Computed values

Calculations on monoclinic Mg5ZnO6 (P2/m) with HSE06+BSE yield an exciton binding energy (lowest direct state) of 0.672 eV and a n_BSE(589 nm) of 1.797. With r²SCAN+SOC, we obtain for tetragonal Ag2HgSnTe4 (I-42m) a heat of formation of -0.18 eV per atom.